First-principles data

We ran HSE06 (partly with r2SCAN force constants) + T-matrix on Ag on the C site (Ag_C) in 4H-silicon carbide (polytype 4H, h site of the C sublattice, defect charge +3) (remark: not checked against measurements; the defect's scattering is probably a little low; a charged defect's resonance can depend on the cell's size; from a small supercell, whose images affect the defect strongly) and found that its ν_res, lowest resonant scattering frequency of phonons, sharp or broad, from phase shifts is 1.5 THz.
We ran r2SCAN + T-matrix on Ag on Al's site in wurtzite AlN (space group P63mc) (charge -2) (remark: not checked against measurements; the defect's scattering is probably a little low; a charged defect's resonance can depend on the cell's size) and found that its ν_res, lowest resonant scattering frequency of phonons, sharp or broad, from phase shifts is 2.5 THz.